Calculated properties

Formula & Functional & Remark & Thermochemical threshold energy at 0 K [eV] \\
\hline
gas-phase dissociative electron attachment e⁻ + CuCp(CO) → Cu(CO)⁻ (as loosely held pieces) + Cp & CCSD(T)//ωB97X-D3(BJ) & not checked against measurements; a ground state's spin is unsure & 3.43 \\